With HSE06 hybrid DFT, we obtain for MnMg13 [C2/m, #12] (remark: not the ground state) a theoretical band gap of 0.00 eV.
Calculations on Sn2PbRb2Se4 [C2/m, #12] with PBE0-1/3 yield a theoretical band gap of 2.11 eV.
Calculations on FeCo3Ni8 [P-31m] with HSEsol yield a theoretical band gap of 0.00 eV.
With PBEsol+DMFT, we obtain for a (001) film of YMnGe (about 14 Å thick (on the ordered crystal's own axes), with La for the outermost Y) a theoretical band gap of 0.00 eV.